DFT results

Crystal; Symmetry; Case; Theory; Remark; Result
FeCo4Sn5; P4/mmm; lattice parameters set to FeCo4Al5 values; r²SCAN; -; DOS within ~0.2 eV of EF 0.649 states/eV per atom
SmMgPO; R-3m; -; PBEsol; -; "DOS within ~0.2 eV of EF 2.056 states/eV per atom; spin polarisation of the electronic states near the Fermi level 99.30 %; maximum local spin moment 5.111 μ_B"
BaVMnP2; I-4m2; under biaxial strain of -2.25% in the (001) plane; LDA; -; "DOS within ~0.2 eV of EF 0.600 states/eV per atom; spin polarisation of the electronic states near the Fermi level -11.56 %; maximum local spin moment 0.956 μ_B"
LiYbAg2Sb2; P-3m1; -3% biaxial strain in the (0001) plane; r2SCAN+SOC; doubtful: the average over energy may be far from the value at the Fermi level itself, and can even change the other way; DOS within ~0.2 eV of EF 1.820 states/eV per atom
LaLi5; F-43m; -; r2SCAN+SOC; -; DOS within ~0.2 eV of EF 0.566 states/eV per atom
VMoP2; P63/mmc; lattice parameters set to MnMoP2 values; r²SCAN; -; "DOS within ~0.2 eV of EF 0.578 states/eV per atom; shear modulus (VRH average) 132.4 GPa; Young's modulus (Voigt–Reuss–Hill average) 327.3 GPa; c11 297.2 GPa; c12 97.08 GPa; c13 180.9 GPa"
GeSi7C2; R3m; under biaxial strain of -1% in the (11-20) plane; PBEsol; -; "DOS within ~0.2 eV of EF 0.108 states/eV per atom; E(ε) − E(0) 2.423 meV per atom; average in-plane stress (tensile positive) -2.422 GPa"
Hf4AlC2As; P-6m2; lattice parameters set to Hf4InC2As values; PBEsol; -; DOS within ~0.2 eV of EF 0.432 states/eV per atom